At the vdW-DF3-opt1 level, the (010) surface of InGaS2 (P21/m) (11.0 Å film) shows a valence band maximum below the vacuum level of 5.06 eV.
At the MS0 level, the orthorhombic TlO₄Br (001) surface (Pnma, No. 62) (3.8-Å-thick slab) shows a valence band maximum below the vacuum level of 7.80 eV.
At the DFT (r2SCAN) level, the (11-20) surface of Ba2PdSe (R-3m) (9.1 Å film) shows a valence band maximum below the vacuum level of 3.29 eV.
At the r2SCAN+D3(BJ) level, the orthorhombic dibarium silicide (001) surface (Pnma, No. 62) (10.0-Å-thick slab) shows a valence band maximum below the vacuum level of 2.02 eV.
At the r2SCAN+rVV10 level, the tetragonal calcium wolframate (100) surface (I4₁/amd, No. 141) (3.7-Å-thick slab) shows a valence band maximum below the vacuum level of 7.78 eV.
According to hybrid DFT (HSE06), the orthorhombic CuNiSbS₃ (010) surface (P2₁2₁2₁, No. 19) (7.4-Å-thick slab) has a valence band maximum below the vacuum level of 5.71 eV.
At the DFT (PBEsol) level, the tetragonal Cd₄SnSe₅ (100) surface (I4/mmm, No. 139) (8.1-Å-thick slab) shows a valence band maximum below the vacuum level of 5.21 eV.
At the r2SCAN+rVV10 level, the (11-20) surface of CoOsF6 (R-3) (5.2 Å film) shows a valence band maximum below the vacuum level of 6.86 eV.
At the DFT (PBEsol) level, the half-Heusler ThRhSb (110) surface (4.7-Å-thick slab) shows a valence band maximum below the vacuum level of 3.56 eV.
At the hybrid DFT (HSE06) level, the (010) surface of MgZn4Se4Te (Cm) (6.1 Å film) shows a valence band maximum below the vacuum level of 6.20 eV.
According to r2SCAN+rVV10, the (100) surface of SrZnOTe (Cmc21) (4.2 Å film) has a valence band maximum below the vacuum level of 5.30 eV.
According to r2SCAN+D3(BJ)-ATM, the tetragonal RbNa₂SbO₄ (100) surface (I4̄2m, No. 121) (8.9-Å-thick slab) has a valence band maximum below the vacuum level of 6.59 eV.
At the hybrid DFT (HSE06) level, the (001) facet of monoclinic potassium tetraiodoaurate(III) (P2₁/c, No. 14) (20.3-Å-thick slab) shows a valence band maximum below the vacuum level of 6.09 eV.
According to SOGGA, the cubic NaSrAs (110) surface (F4̄3m, No. 216) (15.1-Å-thick slab) has a valence band maximum below the vacuum level of 3.57 eV.
According to hybrid DFT (HSE06), an atomically thin sheet of WMo₂S₆ has a valence band maximum below the vacuum level of 6.30 eV.
At the hybrid DFT (HSE06) level, an atomically thin sheet of zirconium(II) iodide shows a valence band maximum below the vacuum level of 4.34 eV.
According to DFT (PBEsol), the tetragonal Ga₃Al₂N₂P₃ (100) surface (I4̄m2, No. 119) (5.4-Å-thick slab) has a valence band maximum below the vacuum level of 4.85 eV.
According to r2SCAN+rVV10, the monoclinic Mg₃SSe₂ (010) surface (Cc, No. 9) (12.4-Å-thick slab) has a valence band maximum below the vacuum level of 6.42 eV.
According to rev-vdW-DF2, the orthorhombic Cd₂HgTe₃ (100) surface (Cmc2₁, No. 36) (13.8-Å-thick slab) has a valence band maximum below the vacuum level of 5.16 eV.
At the WC level, the orthorhombic Ag₂S₃ (100) surface (Fdd2, No. 43) (15.0-Å-thick slab) shows a valence band maximum below the vacuum level of 5.29 eV.
According to DFT (PBEsol), a (100) film of CaAl2Te4 (about 12 Å thick (on the ordered crystal's own axes), with S for the outermost Te) has a valence band maximum below the vacuum level of 5.70 eV.
At the DFT (r2SCAN) level, the monoclinic K₂PbSn₂Se₄ (010) surface (C2/m, No. 12) (6.2-Å-thick slab) shows a valence band maximum below the vacuum level of 4.54 eV.
At the HISS level, the orthorhombic FeGeOS (010) surface (P2₁2₁2₁, No. 19) (3.6-Å-thick slab) (remark: doubtful: this k-mesh is coarse for a metal) shows a valence band maximum below the vacuum level of 5.10 eV.
At the DFT (LDA) level, the monoclinic Ge₃SSeTe (010) surface (Cm, No. 8) (7.9-Å-thick slab) shows a valence band maximum below the vacuum level of 5.02 eV.